We ran RPBE//rev-vdW-DF2 on the reaction RhCp(CO)2* + H* → Rh(CO)2* + CpH* on Si-terminated MnP-type RhSi(011) (axes b < a < c) (remark: this method puts whole depositions too far uphill) and found that its reaction energy (each species adsorbed separately) is -1.25 eV.

We ran optB88-vdW//rev-vdW-DF2 on dissociation of adsorbed MoO2Cl into MoOCl* and O* on Si-terminated t-MoSi2(112) (tetragonal) (remark: this method puts whole depositions too far uphill; the surface itself rearranges) and found that its reaction energy (each species adsorbed separately) is -0.15 eV.

We ran rev-vdW-DF2 on the bond-breaking step that turns adsorbed Ti(NH)F3 into adsorbed TiNF3 plus hydrogen adatom on N/Ti-terminated TiN(100) (remark: this method puts whole depositions too far uphill) and found that its reaction energy (each species adsorbed separately) is 0.94 eV.

When the reaction O-H* + AsH3 → O-AsH2* + H2 on methylated amorphous SiO2 with 2.8 Si-CH3/nm² and 1.4 OH/nm² (model of SiOCH) (cell footprint 1.45 nm²) is calculated with rev-vdW-DF2//r2SCAN+rVV10 (remark: not checked against measurements; one patch of a glass that a learned potential made; the slab may have a lower form), the reaction energy (from the separated reactants to the adsorbed products) is 0.20 eV, the reaction energy (from the separated reactants to the separated products) is 0.26 eV and the desorption energy of the gaseous product is 0.06 eV.

When the bond-breaking step that turns adsorbed CH3CH2CH3 into adsorbed CH3CH2CH2 plus hydrogen adatom on Al/Sc-terminated Al3Sc(111) is calculated with r2SCAN+rVV10//rev-vdW-DF2 (remark: not checked against measurements), the reaction energy (each species adsorbed separately) is 0.01 eV.

When Ru(OH)(a) → Ru(a) + OH(a) on the (0001) face of ruthenium is calculated with rev-vdW-DF2 (remark: this method puts whole depositions too far uphill), the reaction energy (each species adsorbed separately) is 0.32 eV.

When the reaction Si-H + NH3 → Si-NH2 + H2 of one molecule with one Si-H bond in a-SiN:H with 20 at.% H (Si44N62H26 model) (at one typical bond of length 1.48 Å, where the Si under attack is bound to H at 1.48 Å and three N at 1.73, 1.74 and 1.81 Å, and the departing H to 1 Si) is calculated with PBE0-D3(BJ) on r2SCAN+rVV10 geometries (remark: the same calculation in r2SCAN+rVV10 missed its lab check on reaction energies; the glass is a bond-switching model; includes a lasting rearrangement of the glass), the reaction energy (from the free gas and the empty glass, with the by-product removed to the gas, negative if favourable) is -0.34 eV.

We ran rev-vdW-DF2 on the reaction CH* → C* + H* on Si-terminated PtSi(011) (axes b < a < c) (remark: not checked against measurements; the surface itself rearranges) and found that its reaction energy (each species adsorbed separately) is 0.71 eV.

We ran optB88-vdW//rev-vdW-DF2 on the MoO2Cl2* + Si* → MoO2Cl* + SiCl* step on the (321) surface of Mo (remark: this method puts whole depositions too far uphill) and found that its reaction energy (each species adsorbed separately) is 0.72 eV.

When the etch step HF(g) → F (on 1 Zr) + H (on 1 N) (HF splitting its H-F bond, starting over Zr and N) on bare ZrN(100) (1.36 nm² cell) is calculated with RPBE//r2SCAN+rVV10 (remark: not checked against measurements; its electronic state is in doubt), the reaction energy (from the separated reactants to the product) is -1.21 eV.

We ran r2SCAN+rVV10 on the reaction [C2H5O]* + MoO2Cl2 → Cl* + [C2H5O]MoO2Cl at a full inhibitor layer of ethanol (bound by EtOH + OH* → C2H5O* + H2O; 5.4 per nm²) on amorphous Al2O3 with 7.2 OH per 100 Å² of surface (cell footprint 1.11 nm²) (remark: not checked against measurements; one patch of a glass that a learned potential made; the slab has a lower form) and found that its reaction energy (from the separated reactants to the adsorbed products) is -0.77 eV.

We ran RPBE//rev-vdW-DF2 on the bond-breaking step that turns adsorbed SiCl2 into adsorbed SiCl plus chlorine adatom on Co/Si-terminated CoSi(100) (remark: not checked against measurements) and found that its reaction energy (each species adsorbed separately) is -0.01 eV.

When the reaction HfCp2Cl2 → C10H9Cl2Hf* + H* (by C-H scission; HfCp2Cl2 = dichlorobis(cyclopentadienyl)hafnium) on bare Pt(111) (1.07 nm² cell) is calculated with rev-vdW-DF2//r2SCAN+rVV10 (remark: not checked against measurements; its electronic state is in doubt), the reaction energy (from the separated reactants to the adsorbed products, with the surface annealed) is -1.32 eV.

We ran r2SCAN+rVV10 on the reaction Si-O + H2O → Si-OH + H-O of one molecule with one Si-O bond in boron-doped amorphous silica (4 B per 15 Si, Si30B8O72 supercell) (scission of a representative 1.63 Å bond, with 4 O around the attacked silicon and 2 Si subtending 124° at the leaving oxygen) (remark: this method missed its lab check on reaction energies; the glass is a bond-switching model) and found that its reaction energy (from the free gas and the empty glass, negative if favourable) is 0.25 eV.

When the reaction Rh(CH2CHCHCH2)(Cp)* → Rh(cyclo[CCHCHCHCH])(CH2CHCHCH2)* + H* on Rh(111) is calculated with r2SCAN+rVV10//rev-vdW-DF2 (remark: this method puts whole depositions too far uphill; the slab's lower magnetic state isn't used), the reaction energy (each species adsorbed separately) is -1.03 eV.

We ran optB88-vdW//rev-vdW-DF2 on the reaction IrCp(CO)* → Ir(CO)* + (Cp)* on Ir(211) (remark: this method puts whole depositions too far uphill) and found that its reaction energy (each species adsorbed separately) is -0.44 eV.

We ran r2SCAN+rVV10//rev-vdW-DF2 on AlH(CH3)2Br(a) → AlH(CH3)2(a) + Br(a) on the Al-terminated (110) face of Al3Ti (remark: this method puts whole depositions too far uphill) and found that its reaction energy (each species adsorbed separately) is 0.05 eV.

We ran rev-vdW-DF2 on CH3C(CH)OH(a) → CH3C(CH)O(a) + H(a) on the Si-terminated (111) face of NiSi2 (remark: not checked against measurements) and found that its reaction energy (each species adsorbed separately) is -0.67 eV.

When the reaction TaF5* → TaF4* + F* on Al-terminated Al3Ta(110) is calculated with optB88-vdW//rev-vdW-DF2 (remark: this method puts whole depositions too far uphill), the reaction energy (each species adsorbed separately) is -0.10 eV.

We ran r2SCAN+rVV10//rev-vdW-DF2 on the reaction Al(acac)(CH3)2* → Al(CH3)2* + acac* on Al-terminated RuAl(100) (acac: acetylacetonate) (remark: this method puts whole depositions too far uphill) and found that its reaction energy (each species adsorbed separately) is 1.85 eV.

We ran optB88-vdW//r2SCAN+rVV10 on the reaction Mo(C6H6)2 → C12H11Mo* + H* (by C-H scission) at a full inhibitor layer of acetylacetone (enol) (bound by Hacac → C5H7O2* + ½ H2; 2.7 per nm²) on pristine W(110) (cell footprint 1.48 nm²) (remark: not checked against measurements; a structure isn't fully relaxed) and found that its reaction energy (from the separated reactants to the adsorbed products) is 2.09 eV.

We ran r2SCAN+rVV10 on the reaction PH2(tBu) → PH2* + tBu* (PH2(tBu) = (tert-butyl)phosphine) on bare (100)-oriented Si surface reconstructed into a p(2×2) pattern of tilted dimers (cell footprint 1.18 nm²) (remark: not checked against measurements) and found that its reaction energy (from the separated reactants to the adsorbed products) is -2.92 eV.

We ran optB88-vdW//rev-vdW-DF2 on the CH3CH(CH)NC(CH3)O* + O* → CH3CH(C)NC(CH3)O* + OH* step on the (0001) surface of Co (remark: not checked against measurements) and found that its reaction energy (each species adsorbed separately) is 0.20 eV.

When the reaction P2* → 2 P* on Al/Co-terminated CoAl(110) is calculated with optB88-vdW//rev-vdW-DF2 (remark: not checked against measurements), the reaction energy (each species adsorbed separately) is -0.76 eV.

We ran rev-vdW-DF2//r2SCAN+rVV10 on the reaction MoO2Cl* + H2 → (MoO2Cl·H2)* (with its H-H bond parted) on hydroxylated monoclinic ZrO2(-111), with 4.5 bridging OH per nm², carrying the product of O-H* + MoO2Cl2 → O-MoO2Cl* + HCl (cell footprint 1.33 nm²) (remark: not checked against measurements; a structure isn't fully relaxed; the precursor's own reaction is doubtful) and found that its reaction energy (from the separated reactants to the adsorbed products) is 0.31 eV.

We ran rev-vdW-DF2//r2SCAN+rVV10 on the reaction Ru(EtCp)(NC4H4) → RuC11H13N(H)* (in which the surface's O-H bond parts, with what it took from the surface in brackets; Ru(EtCp)(NC4H4) = (ethylcyclopentadienyl)(pyrrolyl)ruthenium) on amorphous Ta2O5 with 4.7 OH per 100 Å² of surface (cell footprint 1.27 nm²) (remark: not checked against measurements; one patch of a glass that a learned potential made; the path is probably at a poor site; the slab has a lower form) and found that its reaction energy (from the separated reactants to the adsorbed products) is -1.61 eV.

We ran optB88-vdW//rev-vdW-DF2 on the surface reaction HCl(ads) + O(ads) → OH(ads) + Cl(ads) on Ni-terminated δ-Ni2Si(100) (lattice parameters b < a < c) (remark: not checked against measurements) and found that its reaction energy (each species adsorbed separately) is -1.16 eV.

We ran RPBE//r2SCAN+rVV10 on the etch step HCl(g) → Cl (on 2 Sr) + H (on 1 OH) (HCl splitting its H-Cl bond, starting over Sr and O) on hydroxylated tetragonal SrTiO3(001), SrO-ended, with 3.3 OH that bridge two Sr and 3.3 lattice OH per nm² (simulation cell with a 1.21 nm² cross-section parallel to the surface) (remark: not checked against measurements; the surface is metastable, as it has a lower form) and found that its reaction energy (from the separated reactants to the product) is -1.33 eV and its energy of the same dissociation (from the separated reactants to its lowest product found, which may be bonded otherwise than in the equation) is -1.45 eV.

We ran RPBE//rev-vdW-DF2 on H2(ads) + O(ads) → OH(ads) + H(ads) on Si-terminated tetragonal WSi2(112) (remark: not checked against measurements; the surface itself rearranges) and found that its reaction energy (each species adsorbed separately) is -1.13 eV.

When the reaction Ir(Me-amd)* + H* → Ir* + HMe-amd* on Si-terminated IrSi(011) (axes b < a < c) (HMe-amd: N,N'-dimethylacetamidine, Me-amd: N,N'-dimethylacetamidinate) is calculated with r2SCAN+rVV10//rev-vdW-DF2 (remark: this method puts whole depositions too far uphill), the reaction energy (each species adsorbed separately) is 0.80 eV.

When the surface reaction TiF4* + AlH2* → AlH2F* + TiF3* on the Al-terminated γ-TiAl(110) surface is calculated with rev-vdW-DF2 (remark: this method puts whole depositions too far uphill; a bond is so stretched that an adsorbate may be little more than its pieces), the reaction energy (each species adsorbed separately) is 0.37 eV.

When CH3CHCH(a) → CH3CCH(a) + H(a) on the Si-terminated (10-12) face of TaSi2 is calculated with r2SCAN+rVV10//rev-vdW-DF2 (remark: not checked against measurements), the reaction energy (each species adsorbed separately) is -0.12 eV.